First-principles data

formula	space group	case	theory	EA [eV]
BiNaF4	R-3m	(11-20)-oriented surface, 8.0 Å film	rSCAN	1.9
LiAlS2	P3m1	(11-20) surface, 11.3 Å film	r2SCAN	3.5